DFT results

At the r2SCAN meta-GGA level, CrCS [Pmn2_1] (remark: doubtful: the cell's symmetry or starting geometry may have kept it from a lower structure) shows a density of states within about 0.2 eV of the Fermi level of 0.594 states/eV per atom. According to r²SCAN+D3(BJ), a sheet of NbMoSe4 [Cm] (1L nanosheet) has a cleavage energy of 0.48 J/m². According to AM05, Li4PdCdIn2 [R3m] has a density of states within about 0.4 eV of the Fermi level of 0.328 states/eV per atom. According to GFN1-xTB (tight binding), SnSi3GeC3 [Cm] has a density of states within about 0.4 eV of the Fermi level of 0.067 states/eV per atom. At the PET-MAD-S 1.6+D3(BJ) (machine-learned potential) level, the (11-20) surface of Al2AsSb [R3m] (6.2 Å film) shows a surface energy of 0.83 J/m². At the DFT (PBEsol) level, a neutral O interstitial in WCrB8 [C2/m] (30-atom simulation cell) shows a largest shift of a host atom of 0.526 Å. At the DFT (PBE) level, the (0 0 1) TiNbN2 surface [I4_1/amd] (4.3 Å thick film) shows a density of states within about 0.2 eV of the Fermi level of 0.646 states/eV per atom. At the PW91 level, Bi2O2Se [I4/mmm] shows a calculated smallest direct gap of 1.494 eV. At the GW (G0W0 from PBEsol) level, antifluorite lithium oxide shows a calculated band gap of 7.37 eV. In experiments on it, the band gap is 8.0 eV (single crystal). At the PBE+D3(BJ) level, a neutral vacant Se site (site 2 of 7) in Nb4Se7Te [P3m1] (36-atom simulation cell) shows a mean outward shift of the defect site's first shell of neighbours of 0.232 Å and a largest shift of a host atom of 0.546 Å. According to HSE03, the (110) surface of cubic BAs [F-43m] (5.1 Å film) has a work function of 5.82 eV. At the optB88-vdW level, the (1 1 1) Pt3Hg surface [Pm-3m] (6.9 Å thick film) (remark: doubtful) shows a density of states within about 0.2 eV of the Fermi level of 1.124 states/eV per atom.